Simulation summary

When monoclinic ordered Sn$_{0.5}$Si$_{0.5}$O$_2$ (C2) is calculated with DFT (PBE) (remark: doubtful), the hole eff. mass (directional harmonic avg.) is 5.990 mₑ.

We ran DFT-LDA on hexagonal TaRu$_2$N$_3$ (P-6m2) and found that its mass per unit volume is 11.76 g/cm3, its mean nearest-neighbor separation is 2.098 angstrom, its lattice constant a is 2.898 angstrom, its lattice constant c is 8.255 angstrom and its average nearest-neighbor distance at the 6-coordinate Ru site is 2.203 angstrom.